First-principles data

According to HSE06, Zn_Te in ZnTe in P63mc, no. 186 (site 2b at 1/3 2/3 0.22) has a charge-state transition level (-/2-) referenced to the VBM of 1.96 eV and a charge-state transition level (-/2-) under the CBM of 0.37 eV.